DFT results

## Sr4SiGeO8 (Cmmm)
HSE06 hybrid DFT results
energy of mixing ΔE_mix (reference states: Sr2SiO4 and Sr2GeO4, both in space group I4/mmm): -1.158 meV per atom

## HgPo (P3121)
HSE06 hybrid DFT results
computed band gap: 0.56 eV

## Pt5NiGe4 (Amm2)
r2SCAN meta-GGA results
mean density of states in a window of roughly ±0.4 eV centred on EF: 0.398 states/eV per atom

## Ba2Zr3O8 (C2/m)
DFT (PBEsol) results
Hill-averaged shear modulus GH: 40.89 GPa
Hill-averaged Young's modulus: 109.0 GPa
isotropic Poisson ratio (VRH): 0.333
polycrystalline longitudinal sound velocity: 5.552 km s⁻¹
transverse sound velocity vt of the polycrystalline aggregate: 2.777 km s⁻¹

## RuRhAl4 (Cmmm)
RPA@r2SCAN results
energy of mixing ΔE_mix (reference states: RuAl2 and RhAl2, both in space group I4/mmm): 35.82 meV per atom

## BaRhPdBi2 (P-1), Bi-site Si (Si_Bi) (5-fold site), 1 in 12
DFT (PBEsol) results
mean density of states in a window of roughly ±0.4 eV centred on EF: 0.589 states/eV per atom

## Hf2Ti2Ni4Si3Ge (Cm)
DFT-LDA results
computed band gap: 0.74 eV

## β-Si3N4, Si-site Li (Li_Si), 1 in 18
HLE16 results
M_tot per cell: 3.001 μ_B
largest single-site spin moment (m_max): 0.648 μ_B

## ScSbSe2Te (P1), neutral interstitial Se (Se_i), 40-atom cell, from the pure elements
rVV10 results
formation energy: 1.11 eV

## LaPO4 (P6222), neutral O interstitial, 36-atom cell
HSE06 hybrid DFT results
largest displacement of a host atom: 0.442 Å

## HfTiPdCu (P4mm)
HSE06 hybrid DFT results
remark: doubtful: it includes the strain energy of another functional's geometry
heat of formation: -0.43 eV/atom

## Co3Pd, thin film exposing the (0001) face, about 8 Å thick, with Cu for the outermost Pd
DFT (PBEsol) results
average nearest-neighbor distance ⟨dNN⟩: 2.413 Å
geometric thickness (center to center of the outermost atoms): 6.060 Å
first-neighbor distance from a substitutional site to the film's host atoms: 2.500 Å